DFT results

At the PBE+U level, Na$_{2}$Mn$_{3}$RuO$_{8}$ (space group P6$_{3}$mc) shows a ΔE$_{f}$ of -1.8 eV/atom.
At the PBEsol level, NaTiO3 (space group P4mm) shows a V/N of 13 Å3/atom.
According to LDA, GeSiC2 (space group P-4m2) (-2.25% biaxial strain in the (001) plane) has a hole effective mass (harmonic mean over directions) of 0.430 m₀, a strain energy of 15.05 meV/atom and an average of the two in-plane principal stresses (tension taken as positive) of -9.931 GPa.
According to PBE, HfTa$_{3}$Al$_{2}$C$_{2}$ (space group P3m1) has a ΔE$_{f}$ of -0.6 eV/atom.